{"compound": "Pb5InLa(31-1) surface", "space_group": "Cm", "method": "r²SCAN", "E_surf [J/m^2]": 0.41}